r2SCAN+rVV10 gives Bi₂GaCsSb₂ [No. 62] a rigidity modulus of 16 GPa and a Young's modulus of 40 GPa.

DFT (r2SCAN) gives Bi₄SnAs₃ [No. 160] a rigidity modulus of 14 GPa and a Young's modulus of 36 GPa.

DFT-PBEsol predicts that CsCl-type CuLu has a rigidity modulus of 47 GPa and a Young's modulus of 119 GPa.

DFT (r2SCAN) predicts that CaZnO2 [R-3m] has a rigidity modulus of 42 GPa and a Young's modulus of 114 GPa.

DFT (r2SCAN) gives InBaO [No. 123] a rigidity modulus of 20 GPa and a Young's modulus of 53 GPa.

r2SCAN+rVV10 gives Ga₂ZnSiN₄ [No. 121] a rigidity modulus of 119 GPa and a Young's modulus of 301 GPa.

DFT (r2SCAN) predicts that MoTiC₂ [No. 141] has a rigidity modulus of 207 GPa and a Young's modulus of 508 GPa.

DFT (r2SCAN) predicts that CoReTb [No. 63] has a rigidity modulus of 50 GPa and a Young's modulus of 133 GPa.

r2SCAN+U gives Li2CrO3 [C2/m] a rigidity modulus of 94 GPa and a Young's modulus of 229 GPa.

DFT (r2SCAN) gives SnPtO₄ [No. 18] a rigidity modulus of 93 GPa and a Young's modulus of 241 GPa.

DFT (r2SCAN) predicts that Ca2Cu9Zn8 [R-3m] has a rigidity modulus of 39 GPa and a Young's modulus of 103 GPa.

r2SCAN+rVV10 gives carbon diselenide [No. 122] a rigidity modulus of 35 GPa and a Young's modulus of 86 GPa.

DFT (r2SCAN) predicts that Os₂CrNiSr₂Ba₂O₁₂ [No. 166] has a rigidity modulus of 86 GPa and a Young's modulus of 221 GPa.

DFT (r2SCAN) predicts that Hf2BeB3 [Fmmm] has a rigidity modulus of 218 GPa and a Young's modulus of 491 GPa.

r2SCAN+rVV10 predicts that Rb₂TeSeS [No. 9] has a rigidity modulus of 12 GPa and a Young's modulus of 29 GPa.

DFT-PBEsol gives NaLa6Pb [P4/mmm] a rigidity modulus of 12 GPa and a Young's modulus of 33 GPa.

r2SCAN+rVV10 predicts that HgCdZn [I4mm] has a rigidity modulus of 14 GPa and a Young's modulus of 38 GPa.

r2SCAN+rVV10 predicts that Nb₇Sr₆O₂₁ [No. 148] has a rigidity modulus of 101 GPa and a Young's modulus of 260 GPa.

DFT (r2SCAN) gives ordered W₀.₅Mo₀.₅Tc [No. 225] a rigidity modulus of 115 GPa and a Young's modulus of 306 GPa.

DFT (r2SCAN) predicts that FeMnTiSi [No. 216] has a rigidity modulus of 122 GPa and a Young's modulus of 313 GPa.

DFT (r2SCAN) predicts that W₂BaCs₂O₈ [No. 15] has a rigidity modulus of 15 GPa and a Young's modulus of 40 GPa.

r2SCAN+rVV10 predicts that SnAl₃KP₄ [No. 156] has a rigidity modulus of 34 GPa and a Young's modulus of 86 GPa.

r2SCAN+U predicts that Fe₅B₂N₂F₁₀ [No. 4] has a rigidity modulus of 33 GPa and a Young's modulus of 84 GPa.

r2SCAN+rVV10 gives Te₂Se [No. 12] a rigidity modulus of 15 GPa and a Young's modulus of 41 GPa.

r2SCAN+rVV10 predicts that Cs3KSe4 [Immm] has a rigidity modulus of 7 GPa and a Young's modulus of 18 GPa.

DFT-PBEsol predicts that Co₂CaSi₂ [No. 139] has a rigidity modulus of 86 GPa and a Young's modulus of 210 GPa.

DFT-PBEsol predicts that Ti₅O₉ [No. 12] has a rigidity modulus of 81 GPa and a Young's modulus of 211 GPa.

r2SCAN+U predicts that vanadyl sulfate [No. 5] has a rigidity modulus of 52 GPa and a Young's modulus of 117 GPa.

DFT (r2SCAN) gives ZnCu₂Y [No. 194] a rigidity modulus of 29 GPa and a Young's modulus of 79 GPa.

r2SCAN+rVV10 predicts that beryllium chloride [No. 137] has a rigidity modulus of 8 GPa and a Young's modulus of 22 GPa.

DFT (r2SCAN) gives LuErH₂O₂ [No. 115] a rigidity modulus of 86 GPa and a Young's modulus of 215 GPa.

DFT-PBEsol predicts that trisodium phosphate [No. 31] has a rigidity modulus of 21 GPa and a Young's modulus of 55 GPa.